Computed values

When TaWMoP3 (P3m1, #156) is calculated with DFT-PBE, the DOS within ~0.4 eV of E_F is 0.422 states/eV per atom.